DFT results

(2×1)-reconstructed Ge(100) surface with each dimer atom capped by a single H, etch step (*Ge)2(*GeH)GeF + HF(g) + H2O(g) → (*Ge)2GeF2 + *GeH2 + H2O(g) (HF breaking the Ge-Ge dimer bond, with H2O as the proton's relay), supercell cross-section 1.28 nm² by HSE06-D3(BJ)//r2SCAN+rVV10 (remark: its k-points omit Γ, so the gap may be too wide) => lowest unoccupied level of the slab (after the step, with any gaseous product gone, relative to vacuum) -3.62 eV
an O vacancy holding one H in amorphous In-Ga oxide (In:Ga = 2:1), mean over sites, Fermi level at the conduction band minimum, against ½O2 and ½H2 by r2SCAN meta-GGA (remark: a learned potential made the glass; not checked against measurements) => formation energy (charge +1) 2.90 eV
4H-SiC, W incorporated on the Si sublattice, 4H polytype, charge +1, spin 1/2, on the quasi-cubic site of Si, about Cs symmetry, nucleus: Si with 4 C at 1.88 to 1.91 Å, 3.17 Å from the atom with the most spin, mean of 2 alike by HSE06 hybrid DFT => net spin on the atom (in its Voronoi cell) 0.008 electrons, net s spin on the atom (in its PAW sphere) 0.002 electrons, net p spin on the atom (in its PAW sphere) 0.003 electrons
initially unpassivated platinum (111) surface with oxygen adsorbed to an areal density of 3.7 atoms/nm², 0.80 nm^2 surface supercell by r2SCAN+rVV10 (remark: r2SCAN+rVV10's magnetism here may be an artefact; this method missed its lab check on level shifts) => work function 5.97 eV, change in work function from the unmodified surface 0.18 eV
interstitial H in amorphous In-Ga-Zn oxide (In:Ga:Zn = 4:1:1) by r2SCAN meta-GGA (remark: a learned potential made the glass; not checked against measurements; leaves out levels buried in the valence band; some of its traps are shallow in r2SCAN, and may ionise in a larger cell) => standard deviation over sites of the filled Kohn-Sham defect level (charge -1, as a hydroxyl beside two trapped electrons) 0.32 eV
substitutional Be on the In site in freestanding InSe monolayer by r2SCAN+rVV10 (remark: a lower bound, as the guest's own compounds aren't counted; not checked against measurements) => formation energy when neutral (In-rich, with Be from hcp Be) 0.95 eV, formation energy when neutral (Se-rich, with Be from hcp Be) -0.25 eV
CCHCCHC* dissociation into CCHC* and CHC* on O-precovered Ru(0001) (9.8 O/nm²), cell cross-section 1.02 nm^2 by RPBE//rev-vdW-DF2 (remark: not checked against measurements; the layer rearranges into a higher form than its reference, and a lower one may exist) => reaction energy (each species adsorbed separately) 0.58 eV
Cs (Fm-3m), crystal structure from r2SCAN by r2SCAN meta-GGA => ballistic conductance per area (across the (001) plane) 0.236 ×10¹⁵ S/m², ballistic conductance per area (across the (110) plane) 0.241 ×10¹⁵ S/m², ballistic conductance per area (across the (111) plane) 0.234 ×10¹⁵ S/m²
clean TiN(100) surface, reaction [C4H9S]* + Ru(dmbd)(CO)3 → [C4H9S]Ru(dmbd)(CO)2* + CO (Ru(dmbd)(CO)3 = tricarbonyl(2,3-dimethylbutadiene)ruthenium) at a full inhibitor layer of butanethiol (bound by BuSH → C4H9S* + ½ H2; 5.6 per nm²), less one molecule per cell,, simulation cell cross-section 1.78 nm² by r2SCAN+rVV10 (remark: not checked against measurements; from a constrained structure, not a true saddle; the reference layer relaxed to a lower form) => transition-state energy (relative to the separated reactants) 2.23 eV
face-centered cubic Ir by r2SCAN + SOC + Boltzmann transport => electron mean free path at 295 K, as ρλ over the phonon-limited resistivity 7.39 nm, current-weighted electron mean free path at 295 K 7.90 nm
bare Mo(110), Mo(CO)6 adsorbed on a full inhibitor layer of HCOOH (bound by HCOOH → CHO2* + ½ H2; 7.2 per nm²), 1.54 nm² cell by optB88-vdW//r2SCAN+rVV10 (remark: not checked against measurements) => molecular adsorption energy (negative if bound) -0.48 eV
α-quartz SiO2 (P3221), B on Si's site next to interstitial Li, charge 0, atom: O with 1 B at 1.52 Å, 1 Si at 1.61 Å and 1 Li at 1.87 Å, 1.5 Å from the defect by r2SCAN ΔSCF (remark: such values missed their lab check) => core-level O 1s binding-energy shift (relative to the perfect crystal) -0.63 eV, initial-state part of the O 1s shift (relative to the perfect crystal) -0.48 eV, final-state (screening) part of the O 1s shift (relative to the perfect crystal) -0.15 eV
hydrogen-terminated Si(110) surface, reaction SnH4(g) + H* → SnH3* + H2(g) (exchange with a surface group; the molecule's Sn atom gives one of its own H atoms to the leaving group, and takes the surface's) at a surface Si atom, periodic surface cell, 1.25 nm² by ωB97M-V//r2SCAN+rVV10 with a CCSD(T) cluster correction (remark: not checked against measurements) => adsorption energy before reaction (negative if bound) -0.22 eV, reaction energy (from the separated reactants to the separated products) -0.45 eV, reaction energy (from the separated reactants to the adsorbed products, before desorption) -0.50 eV, desorption energy of the gaseous product 0.05 eV
a-Al2O3 (7.2 OH/nm²), surface O atom (bonded to H and Al, and to In of the adsorbate; level with the adsorbate-free surface's top heavy atom) beside intact adsorbed InMe3, surface coverage 0.90 nm⁻² by r2SCAN+rVV10 (remark: one small patch, and a learned potential made the glass; the surface is metastable, as it has a lower form; at best metastable, as a reacted form is lower; a bond of the surface opens) => bond length O-H 0.96 Å, bond length O-Al 1.77 Å, bond length O-In (to the adsorbate) 2.29 Å
amorphous SiO2 with one OH group per six Si atoms (Si36O75H6 model), reaction Si-OH + HCl → Si-Cl + H2O of one molecule with one Si-OH bond, lowest among the bonds of this kind examined by rev-vdW-DF2 on r2SCAN+rVV10 geometries (remark: the same calculation in r2SCAN+rVV10 missed its lab check on reaction energies; the glass is a bond-switching model) => reaction energy (from the free gas and the empty glass, with the by-product removed to the gas, negative if favourable) 0.11 eV
free-standing (001) slab of polar orthorhombic (Pca21) HfO2 with 6 cation layers, [001] polar axis, two-sided NH3 adsorption, 2 per side per 26 Å² cell, sides defined by the as-cut polarization by LDA on r2SCAN+rVV10 geometries (remark: not checked against measurements; the film left that phase as it relaxed, and what it became depends on the search; sensitive to the arrangement of H) => vacuum level at the polarization's positive face minus that at its negative face 0.01 eV